DFT results

Q: What does r2SCAN give for interstitial O in ZrC (Fm-3m) (O takes a site of C and pushes that atom out, under 1 bar each of H2O and H2, if no compound forms) (remark: not checked against measurements)?
A: The log10 of the solubility in O atoms per host atom (100 °C) is -13.6, the log10 of the solubility in O atoms per host atom (400 °C) is -7.9 and the log10 of the solubility in O atoms per host atom (800 °C) is -5.0.